| crystal | system | method | remark | reverse reaction barrier with respect to separately adsorbed products [eV] |
|---|---|---|---|---|
| CH3CH2OH* → CH3CHOH* + H* on Mo(110) precovered with 10.7 CO/nm² | 1.12 nm² of surface per periodic cell | optB88-vdW//rev-vdW-DF2 | the same calculation in rev-vdW-DF2 missed its lab check on clean surfaces' barriers; includes a transfer of charge that depends on the cell, and is probably overstated | 1.25 |
| elementary step Si3H8* → SiH3SiH2SiH2* + H* on the Si-precovered (15.8 per nm²) Si-terminated PtSi(011) surface, axes b < a < c | 1.58 nm² of surface per periodic cell | optB88-vdW//rev-vdW-DF2 | the same calculation in rev-vdW-DF2 missed its lab check on clean surfaces' barriers; the surface itself rearranges; the layer rearranges into a lower form than its reference; an adsorbed state may be short-lived; the search may have missed a lower arrangement of the layer | 2.37 |